Crystal & Space group & System & Theory & Remark & Result \\
\hline
HfFeH & Pmma & - & rVV10 & without LO-TO splitting & highest-frequency Γ mode without LO–TO splitting 1415 cm⁻¹ \\
Sn3Si3C4Ge2 & Cm & - & LDA & - & electronic density of states near the Fermi level (within about 0.4 eV) 0.124 states/eV per atom \\
Ca3Hf2S7 & I4/mmm & - & HSE06 & - & conduction-band effective mass 0.26 m_0 \\
Co3AgAu2Sb6 & R-3 & - & PET-OMat-S (machine-learned potential) & - & C44 30.28 GPa; Hill-averaged Poisson ratio 0.341; longitudinal sound velocity vl (polycrystalline) 3.753 km/s; transverse sound velocity vt of the polycrystalline aggregate 1.845 km/s; ΘD (elastic) 226.0 K \\
Zn2Pd6B & Fm-3m & - & HSE03 & - & electronic density of states near the Fermi level (within about 0.2 eV) 0.215 states/eV per atom \\
Zn2SeS & P-4m2 & - & PBEsol & - & mean atomic volume 20.8 Å3/atom \\
InMgSb & R3m & - & PET-OMAD-S (machine-learned potential) & - & heat of formation -0.11 eV/atom \\
Sr2ReCdO6 & Fm-3m & - & r2SCAN & - & mean atomic volume 13.8 Å3/atom \\
Hf2Mn2N & Cmmm & - & HSE06 & doubtful & mean atomic volume 16.0 Å3/atom \\
ZrTiN2H2 & P4mm & - & RPA@r²SCAN & - & heat of formation -0.74 eV/atom \\
MgZnO2 & C2/m & +1.5% biaxial strain in the (001) plane & PET-MAD-S 1.6 (machine-learned potential) & - & mean atomic volume 9.7 Å3/atom \\
Cd5OTe4 & I-4m2 & at 1 GPa & HSE06 & - & calculated bandgap energy 1.26 eV \\
Ca3ZnO & Pm-3m & - & AM05 & - & mean atomic volume 21.7 Å3/atom \\
MgHgTe2 & Pmn21 & - & HSE06 & - & calculated minimum direct band gap 1.322 eV; harmonic average of the effective mass of holes over crystal directions 0.424 m_0 \\
WC-type RuB & - & -0.8% uniaxial strain along [11-20] & optB88-vdW & - & electronic density of states near the Fermi level (within about 0.2 eV) 0.286 states/eV per atom; mean magnitude of the group velocity on the Fermi surface 6.452 10⁵ m/s; strain-induced change in total energy 0.824 meV/atom; longitudinal stress in uniaxial tension (+) or compression (−) -3.378 GPa \\
Cd3BeSe4 & R3m & - & r2SCAN & - & bulk modulus B 54 GPa \\
Hf3Zr2TiPd6 & Cmm2 & - & PBEsol & - & electronic density of states near the Fermi level (within about 0.4 eV) 0.906 states/eV per atom \\
Ti4RuAu & P4/mmm & +3.6% uniaxial strain along [001], other dimensions held & MS-PBEl & - & R(589 nm) 58.50 %; refractive index at 589 nm 3.665; extinction coefficient k at 589 nm 3.683; refractive index at 193 nm 1.128; extinction coefficient k at 193 nm 2.275 \\
TiMo4Al & C2/m & +1.5% uniaxial strain along [001], other dimensions held & BEEF-vdW & - & electronic density of states near the Fermi level (within about 0.2 eV) 0.844 states/eV per atom \\
C16H4F10N4 & P-1 & at 4 GPa & DSH & - & calculated bandgap energy 4.51 eV \\
FrCu3S2 & P-3m1 & - & HSE06 & - & mean atomic volume 29.9 Å3/atom \\
MoRu3Si2 & P4/mmm & - & SevenNet-l3i5 (machine-learned potential) & - & bulk modulus B 288 GPa \\
GdOH & R-3m & -1.5% biaxial strain in the (0001) plane & r2SCAN & - & mean atomic volume 13.0 Å3/atom \\
VMoGe3As & Cm & - & MACE-MPA-0 (machine-learned potential) & - & lowest optical phonon frequency at Γ (imaginary shown as negative) 75.29 cm⁻¹ \\